## Mg-Y-Sc compound Mg$_3$YSc$_3$ (space group P6$_3$/m, No. 176), (0001) surface, 10.5 Å thick film
HSE06 results
remark: doubtful: it includes the strain energy of another functional's geometry
E$_{surf}$: 1.1 J m⁻²